{"formula": "ZrSiC₂", "sg": "P6₃mc", "xc": "PET-OMat-S (machine-learned potential)", "volume [Å³ per atom]": 13.6}
{"formula": "scandium rhodium cobalt carbide (Sc₃Rh₄CoC₂)", "sg": "P4/mbm", "xc": "DFT-PBE", "volume [Å³ per atom]": 13.3}
{"formula": "GaSCl", "sg": "R3m", "xc": "HSE06+D3", "volume [Å³ per atom]": 23.9}
{"formula": "SnSi₆C₂Ge₅", "sg": "R3m", "case": "at 4.5 GPa", "xc": "DFT (r2SCAN)", "volume [Å³ per atom]": 18.1}
{"formula": "VCrIr₆ intermetallic", "sg": "P4/mmm", "xc": "MACE-MPA-0 (machine-learned potential)", "volume [Å³ per atom]": 14.1}
{"formula": "HfZrNb6N8", "sg": "Fmmm", "xc": "DFT-PBEsol", "volume [Å³ per atom]": 10.7}
{"formula": "Ta₃Co₅ intermetallic", "sg": "Cmmm", "case": "at 16 GPa", "xc": "MACE-MPA-0 (machine-learned potential)", "volume [Å³ per atom]": 12.4}
{"formula": "silver copper selenide (Ag₃CuSe₂)", "sg": "R32", "case": "-1.5% biaxial strain in the (11-20) plane", "xc": "hybrid DFT (HSE06)", "volume [Å³ per atom]": 21.3}
{"formula": "TiNi₆Pb intermetallic", "sg": "P4/mmm", "xc": "PET-OMat-S (machine-learned potential)", "volume [Å³ per atom]": 12.7}
{"formula": "Ir3Co", "sg": "I4/mmm", "case": "-2% uniaxial strain along [001]", "xc": "MACE-MPA-0 (machine-learned potential)", "volume [Å³ per atom]": 13.6}
{"formula": "Nb₅V₂ intermetallic", "sg": "I4/mmm", "case": "-2.4% biaxial strain in the (001) plane", "xc": "DFT-PBEsol", "volume [Å³ per atom]": 15.9}
{"formula": "sodium cesium hydride (Na₄CsH₅)", "sg": "R-3m", "xc": "DFT-PBEsol", "volume [Å³ per atom]": 16.5}